VAu (P21/m), (010) surface, 8.2 Å film
functional: r2SCAN
DOS within ~0.2 eV of EF: 0.707 states/eV per atom

BaRuIrAs2 (barium ruthenium iridium arsenide), slab model of the (100) surface, t ≈ 8 Å, outermost Ru atoms replaced with Co
functional: r2SCAN
DOS within ~0.2 eV of EF: 0.327 states/eV per atom
spin polarization near the Fermi level: -16.69 %
highest spin moment of any atom: 1.235 μ_B

Hf2ZnC (P63/mmc)
functional: r2SCAN
DOS within ~0.2 eV of EF: 0.454 states/eV per atom

Ti2Ni2GeSi (010) (Pmc21, No. 26), thickness t = 21.1 Å
functional: HISS
DOS within ~0.2 eV of EF: 0.201 states/eV per atom

MoRuGe4 (molybdenum ruthenium germanide) (P21/m, No. 11), (010) surface plane, thickness t = 7.0 Å
functional: vdW-DF-C09
DOS within ~0.2 eV of EF: 0.399 states/eV per atom

LaYCu2Si2 (lanthanum yttrium copper silicide) (P-3m1, No. 164), (11-20) surface plane, thickness t = 6.2 Å
functional: PBEsol
remark: doubtful: the cells may differ in a second way, such as a distortion that only some of them made, so their differences needn't come from the stated change
DOS within ~0.2 eV of EF: 0.855 states/eV per atom

Mn2Ga2Si (manganese gallium silicide), slab model of the (0001) surface, approximately 10 Å thick, indexed in the unit cell of the ordered structure
functional: SOGGA
DOS within ~0.2 eV of EF: 0.562 states/eV per atom
spin polarization near the Fermi level: 5.71 %
highest spin moment of any atom: 2.790 μ_B

intermetallic Ta3W2Mo2 (010) (P-1, No. 2), thickness t = 11.9 Å
functional: r2SCAN+rVV10
DOS within ~0.2 eV of EF: 0.755 states/eV per atom